Calculated properties

triclinic Hf1 O12 Sn3 Zn4 in #2 / r2SCAN meta-GGA / formation energy -2.03 eV per atom
CsClF in I4/mmm / DFT-LDA (remark: doubtful: it includes the strain energy of another functional's geometry) / formation energy -2.03 eV per atom
orthorhombic ordered CsK0.5Rb0.5As3 in #42 / GGA-PBEsol / formation energy -0.40 eV per atom
Sn3Si2GeN8 in Cm / HSE06 hybrid DFT (remark: doubtful: two programs disagree under PBEsol) / formation energy -0.03 eV per atom